Computed values

rhombohedral TlScLi2 (R-3m, #166) by r²SCAN => net magnetization 0.00 μB per atom
Sc7U2S10 (Pm) by r²SCAN => net magnetization 0.00 μB per atom
cubic BeKP (P213, #198) by r²SCAN => net magnetization 0.00 μB per atom
Rb2Ni5Se5 (I4/m) by GGA-PBEsol => net magnetization 0.00 μB per atom
cubic CrBeF3 (Pm-3m, #221) by r²SCAN => net magnetization 0.00 μB per atom
CaC2-type BaO2 by GGA-PBE => net magnetization 0.00 μB per atom
cubic Ba4Sb3 (I-43d, #220) by r²SCAN => net magnetization 0.00 μB per atom
hexagonal RuRbO3 (P63/mmc, #194) by r²SCAN => net magnetization 0.00 μB per atom
orthorhombic SrTlI3 (Cmcm, #63) by r²SCAN+rVV10 => net magnetization 0.00 μB per atom
hexagonal Al3Pt2Ho3Si (P-62m, #189) by GGA-PBE (remark: 4f moments left out) => net magnetization 0.00 μB per atom
monoclinic BeP2O6 (C2, #5) by r²SCAN => net magnetization 0.00 μB per atom
hexagonal Be4PtLa (P-6m2, #187) by r²SCAN => net magnetization 0.00 μB per atom
YNi3ZnAl (P2/m) by r²SCAN => net magnetization 0.00 μB per atom
orthorhombic RhScB4 (Cmmm, #65) by GGA-PBE => net magnetization 0.00 μB per atom
monoclinic HoCsF4 (C2/m, #12) by r²SCAN (remark: 4f moments left out) => net magnetization 0.00 μB per atom
rhombohedral WPb3O6 (R3, #146) by vdW-DF-cx => net magnetization 0.00 μB per atom